Calculated properties

crystal & system & theory & remark & energy of the heaped or upright form less the flat-lying form [eV] \\
\hline
5-atom Mo cluster on bare β-Si$_{3}$N$_{4}$(0001) & not reacted with the substrate & PBEsol & the same calculation in r2SCAN+rVV10 missed its lab check; an atom lies within the surface; the surface is metastable, as it has a lower form; the flat form isn't level & -0.64 \\
Al_2/CH$_{3}$–Si(111) (one CH$_{3}$ on each top-layer Si atom) & not reacted with the substrate & r2SCAN+rVV10 & this method missed its lab check & 0.15 \\